compound, symmetry, case, method, remark, result
V4CrCo, P4/mmm, "(110) surface, 8.2 Å film", r²SCAN+rVV10, -, density of states within about 0.2 eV of the Fermi level 1.183 states/eV per atom
CdZn3Te4, P-4m2, "neutral Cd antisite on the Te site (CdTe) (next to 4 Zn), supercell size: 32 atoms", r²SCAN+D3(BJ)-ATM+SOC, -, calculated widest gap near the Fermi level 0.632 eV; calculated gap between filled and empty levels 0.000 eV
CsH2N, P21/m, -, PBEsol, -, calculated band gap 2.01 eV
ZrTiC (110), C2/m, 12.2 Å thick film, vdW-DF-cx, doubtful: it includes the strain energy of another functional's geometry, surface energy 2.97 J/m²
Sc3NiAl3Si2, -, "thin film exposing the (10-10) face, ca. 11 Å thick, in the ordered crystal's own setting, outermost Sc sites occupied by Y", r²SCAN-L, -, work function 2.76 eV
CaZn, Cmcm, "neutral vacancy on the Zn sublattice (VZn), Ca-rich case, periodic cell with 24 atoms", SOGGA11, doubtful: it includes the strain energy of another functional's geometry, formation energy 0.14 eV
PtPd2Ag6 (100), C2/m, 16.9 Å thick film, EAM (force field), -, surface energy 1.32 J/m²
Al5P4Sb (100), I-4, 4.4 Å thick film, BLYP+D3, -, ionization potential 4.61 eV